MgZnS$_2$ in R3m, rhombohedral by r²SCAN => highest polar LO phonon frequency 415 cm⁻¹
K3NpO4(OH)2·2H2O in P21/c by r²SCAN => maximum phonon frequency 3560 cm⁻¹, average phonon frequency 753 cm⁻¹, Debye temp. (from avg. phonon frequency) 1444 K, largest phonon DOS gap 1244 cm⁻¹, zero-point energy correction 140.0 meV/atom, constant-volume specific heat (Cv, 298 K) 0.580 kJ/(kg K)
Y2AgF7 in R-3m, electrons by r2SCAN + spin-orbit coupling => thermoelectric power (TEP) at 900 K with doping of 1e+18 per cubic centimetre -616 μV/K, thermoelectric power (TEP) at 900 K with doping of 1e+19 per cubic centimetre -418 μV/K, thermoelectric power (TEP) at 900 K with doping of 1e+20 per cubic centimetre -224 μV/K, thermoelectric power (TEP) at 900 K with doping of 1e+21 per cubic centimetre -56 μV/K
FeSeS in Pmn21, at 600 K by r²SCAN => phonon thermal conductivity along the a axis 16 W/mK, phonon thermal conductivity along b 12 W/mK, lattice part of the thermal conductivity along c 13 W/mK
RbGe$_3$TaO$_9$ in P$\bar{6}$c2, hexagonal by r²SCAN => maximum phonon frequency 991 cm⁻¹, average phonon frequency 385 cm⁻¹, Debye temp. (from avg. phonon frequency) 739 K, largest phonon DOS gap 162 cm⁻¹, zero-point energy correction 71.6 meV/atom, constant-volume specific heat (Cv, 298 K) 0.408 kJ/(kg K)
SnGe$_3$O$_8$ in Immm, orthorhombic, electrons by HSE06 + spin-orbit coupling => thermoelectric power (TEP) at 900 K with doping of 1e+18 per cubic centimetre -463 μV/K, thermoelectric power (TEP) at 900 K with doping of 1e+19 per cubic centimetre -269 μV/K, thermoelectric power (TEP) at 900 K with doping of 1e+20 per cubic centimetre -104 μV/K
BaLu$_2$O$_4$ in Pnma, orthorhombic, calculated at 600 K by r²SCAN => cubic-to-harmonic force ratio in percent at classical thermal displacements 21, Γ$_{4ph}$ as a percentage of Γ$_{total}$ for heat-carrying phonons 9, percentage contribution of tunneling to thermal conductivity 15
CsRb$_2$Au$_3$Sb$_2$ in R$\bar{3}$m, rhombohedral by r2SCAN+rVV10 => r.m.s. amplitude of thermal vibration of Sb along the c-axis at T = 298 K 0.132 Å, root-mean-square displacement of antimony perpendicular to the c axis at 298 K 0.155 Å
ScAsO3 in R3m by HSE06 => ε$_∞$ 3.52, refractive index (RI) 1.88, optical birefringence 0.108, below-bandgap Fresnel reflectance 0.093, electronic dipole polarizability 7.91 Å³ per formula unit
Sc$_2$Te$_3$ in Fddd, orthorhombic by r2SCAN+rVV10 => average phonon frequency 134 cm⁻¹, Debye temp. (from avg. phonon frequency) 256 K, largest phonon DOS gap 15 cm⁻¹, zero-point energy correction 24.9 meV/atom, constant-volume specific heat (Cv, 298 K) 0.253 kJ/(kg K)
1T-PtS$_2$, calculated at 600 K by r2SCAN+rVV10 => phonon thermal conductivity in the a direction inside one 100 nm grain 30 W/mK, b-axis κ$_{ph}$ within one 100 nm crystallite 30 W/mK, intragranular κ$_{lat}$ along the c axis (grain size 100 nm) 1.2 W/mK
Mn(BF4)2 in Pnma by HSE06 => ε$_∞$ 1.91, refractive index (RI) 1.38, optical birefringence 0.002, below-bandgap Fresnel reflectance 0.026, electronic dipole polarizability 7.02 Å³ per formula unit